Calculated properties

AlCV$_2$ MAX phase, As-for-Al substitution (As$_{\mathrm{Al}}$), 1 in 8 by r2SCAN => density of states within about 0.4 eV of the Fermi energy 0.561 states/eV per atom
AgTiZr, (101)-oriented slab, about 10 Å thick, with Zn for the outermost Ag by optB88-vdW => magnetic moment 0.1 μB per atom
CdMgTe$_6$Zn$_4$ (P3m1, trigonal), neutral Te vacancy (VTe) (site 1 of 6), 48-atom cell, from the pure elements by r2SCAN => ΔE$_f$ 2.5 eV
CuGa$_3$Gd(100) surface (I4mm, tetragonal), 8.2 Å film by HSE06 => calculated band gap 0.0 eV